Calculated properties

crystal; case; theory; remark; thermochemical threshold at 0 K [eV]
gas-phase reaction e + Ge(OH) → OH⁺ + Ge + 2e; -; ωB97M-V//ωB97X-D3(BJ); "not checked against measurements; an atom's spin-orbit lowering may be too small"; 17.18
the gas-phase ion-pair formation e⁻ + BMe(NEtMe) → B(NEtMe)⁺ + CH3⁻ + e⁻; -; B2GP-PLYP-D3(BJ)//ωB97X-D3(BJ); not checked against measurements; 10.93
gas-phase dissociative electron attachment e⁻ + GeHMe3 → GeHMe2⁻ + CH3; -; r2SCAN-D4//ωB97X-D3(BJ); not checked against measurements; 1.94
the gas-phase dissociative electron attachment e⁻ + TaO2Br → TaO2⁻ + Br; -; PBE0-D3(BJ)//ωB97X-D3(BJ); not checked against measurements; 1.83
the gas-phase dissociative electron attachment e⁻ + ZnMe(tBu) → Zn(tBu) + CH3⁻; -; ωB97M-V//ωB97X-D3(BJ); not checked against measurements; 2.94
gas-phase dissociative ionization e⁻ + MoCp2F → MoCp2 + F⁺ + 2 e⁻; -; PBE0-D3(BJ)//ωB97X-D3(BJ); not checked against measurements; 21.78
gas-phase EI fragmentation pathway SeH(NCO) + e⁻ → Se(NCO) + H⁺ + 2e⁻; -; PBE0-D3(BJ)//ωB97X-D3(BJ); not checked against measurements; 16.54
P(NH2)⁻ + NH2 channel of dissociative attachment to P(NH2)2 in the gas phase; -; ωB97M-V//ωB97X-D3(BJ); not checked against measurements; 2.79
the gas-phase dissociative electron attachment e⁻ + BH2(OH2) → BH2⁻ + H2O; -; CCSD(T)//ωB97X-D3(BJ); "not checked against measurements; a ground state's spin is unsure; the neutral has a lower form"; 0.28
process e⁻ + TiCl(OH)3 → TiCl(OH)2 + OH⁻ (dissociative attachment, gas phase); -; ωB97M-V//ωB97X-D3(BJ); not checked against measurements; 2.57
gas-phase dissociative electron attachment e⁻ + c-C5F8 → C5F7⁻ (SMILES F[C]1C(F)=C(F)C(F)(F)C1(F)F) + F; parent molecule: octafluorocyclopentene; B2GP-PLYP-D3(BJ)//ωB97X-D3(BJ); not checked against measurements; 2.12
gas-phase dissociative ionization e⁻ + CuCp(NCMe) → CuCp + MeCN⁺ + 2 e⁻; NCMe: acetonitrile; PBE0-D3(BJ)//ωB97X-D3(BJ); not checked against measurements; 13.36
gas-phase ion-pair formation e⁻ + SiH2Et2 → SiHEt2⁺ + H⁻ + e⁻; -; CCSD(T)//ωB97X-D3(BJ); not checked against measurements; 9.79
gas-phase dissociative electron attachment e⁻ + FeCpH(CO) → FeH(CO) + Cp⁻; -; B2GP-PLYP-D3(BJ)//ωB97X-D3(BJ); "not checked against measurements; spin-contaminated"; 1.27
gas-phase ion-pair formation e⁻ + 2-C4F6 → CF3CCCF2⁺ + F⁻ + e⁻; parent molecule: hexafluoro-2-butyne; CCSD(T)//ωB97X-D3(BJ); not checked against measurements; 10.25
gas-phase dipolar dissociation e⁻ + TaCl5(C2H4) → TaCl5⁻ + C2H4⁺ + e⁻; -; B2GP-PLYP-D3(BJ)//ωB97X-D3(BJ); not checked against measurements; 8.17
dissociation of an isolated CF3CH2I molecule into CF3CHI and H⁻ upon capture of a free electron; parent molecule: 1,1,1-trifluoro-2-iodoethane; PBE0-D3(BJ)//ωB97X-D3(BJ); not checked against measurements; 3.51
gas-phase dissociative ionization e⁻ + CoCp(CO)2 → CoCp(CO)⁺ + CO + 2 e⁻; -; CCSD(T)//ωB97X-D3(BJ); "not checked against measurements; some of this molecule's thresholds have a large triples correction; a ground state's spin is unsure"; 9.34
gas-phase dissociative ionization e⁻ + Co(EtCp)H → CoH + EtCp⁺ + 2 e⁻; -; PBE0-D3(BJ)//ωB97X-D3(BJ); "not checked against measurements; a ground state's spin is unsure"; 11.01
the gas-phase dissociative ionization e⁻ + SnH2Me2 → SnH2Me + CH3⁺ + 2 e⁻; -; r2SCAN-D4//ωB97X-D3(BJ); not checked against measurements; 12.83
the gas-phase dissociative electron attachment e⁻ + Ni(OH)2 → Ni(OH) + OH⁻; -; CCSD(T)//ωB97X-D3(BJ); "not checked against measurements; spin-contaminated"; 2.44
gas-phase DI channel e⁻ + PdCl2 → 2e⁻ + PdCl⁺ + Cl; -; r2SCAN-D4//ωB97X-D3(BJ); not checked against measurements; 12.27
gas-phase DI channel e⁻ + HfCl3(O2CH) → 2e⁻ + HfCl2(O2CH)⁺ + Cl; -; ωB97M-V//ωB97X-D3(BJ); not checked against measurements; 11.84
gas-phase dissociative ionization e⁻ + Cu(acac)2 → Cu(acac) + acac⁺ (rearranged) + 2 e⁻; acac: acetylacetonato; PBE0-D3(BJ)//ωB97X-D3(BJ); not checked against measurements; 11.54